| Formula | Symmetry | Case | Theory | Total magnetic moment per cell [μ_B] | Largest local spin magnetic moment μ$_{spin}$ [μ_B] |
|---|---|---|---|---|---|
| Mo$_2$Zn$_3$O$_9$ | P2$_1$/m, #11 | point defect Ag$_{\mathrm{Zn}}$ (site 3 of 3), 1 in 6 | DFT-PBEsol | 1 | 0.440 |